Calculated properties

Q: What does r2SCAN+rVV10 give for matlockite-type SrIF?
A: The V/N is 26.4 Å3/atom.

Task: estimate the G0W0 with spin-orbit coupling result for 1T-PtS₂.
Answer: theoretical bandgap energy 1.81 eV
When it is measured, the band gap is 0.95 eV (layer-type structure).

Q: What does DFT (r2SCAN) give for a (0001) slab of Fe₄CoGe₂ (space group R3̄m) (remark: on (0001), nearest to Co)?
A: The r2SCAN activation energy for dissociation of adsorbed NH₃ is 1.49 eV, the ΔE‡_diss from NH₃(g) (r²SCAN) is 0.57 eV, the NH₃ dissociated-state energy with the fragments next to each other (r2SCAN meta-GGA) is 0.25 eV and the NH₃ dissociation TS energy (r2SCAN) is 0.569 eV.

Task: estimate the DFT (r2SCAN) result for SrSmAl3O7 (space group Cmm2).
Answer: compression modulus 120 GPa

Task: estimate the r2SCAN+rVV10 result for LaScIr (space group P4/nmm).
Answer: V/N 23.5 Å3/atom

Task: estimate the r2SCAN+rVV10 result for LaBiS₃ (space group Pnma).
Answer: density ρ 5.83 g/cm3, ΔE vs. competing phases 34 meV per atom and cohesive energy of the solid 4.67 eV per atom

Q: What does DFT (r2SCAN) give for interstitial S in Y4CoGa12 (space group Im-3m) (remark: with the framework broken)?
A: The E_b of one added S atom is -0.57 eV.

Q: What does DFT (r2SCAN) give for SrTm₂O₄ (space group Pnma)?
A: The G-modulus is 77 GPa and the elastic modulus (E) is 195 GPa.

Q: What does DFT (r2SCAN) give for Y₃Ge₅ (space group Fdd2)?
A: The surface energy of the most stable facet and termination is 0.79 J m-2 and the work function Φ for the most stable facet and termination is 3.97 eV.

Task: estimate the DFT (r2SCAN) result for Pd₅Se₂ (space group C2/c).
Answer: magnetic moment per atom 0.00 Bohr magnetons per atom

Q: What does DFT (r2SCAN) give for ZrP₄O₁₂ (space group Pbcn)?
A: The V/N is 12.9 Å3/atom.

Task: estimate the DFT (r2SCAN) result for interstitial B in Sc2O3 (space group R-3c).
Answer: E_b of one added B atom -4.70 eV, effective volume of one added boron atom 7.8 Å³ and change in the cell's net magnetic moment due to a single boron interstitial 1 μ_B